{"formula": "hydroxylated α-cristobalite SiO₂(101) (single silanols, 4.9 OH/nm²)", "case": "C atom (in C12H31AlN3; bonded to 2 H, N and C; C-N 1.45 Å, C-C 1.53 Å; one of 4 alike) of reacted Al(NEt2)3 (turned into C12H31AlN3 (with H from the slab, on O)), at a coverage of 0.61/nm²", "xc": "r2SCAN ΔSCF on r2SCAN+rVV10 geometries", "remark": "not checked against measurements; other products may be lower", "core-level C 1s binding-energy shift (relative to C bonded to 2 H, N and C in gaseous Al(NEt2)3) [eV]": 0.13, "initial-state part of the C 1s shift (relative to C bonded to 2 H, N and C in gaseous Al(NEt2)3) [eV]": 0.65, "final-state (screening) part of the C 1s shift (relative to C bonded to 2 H, N and C in gaseous Al(NEt2)3) [eV]": -0.52}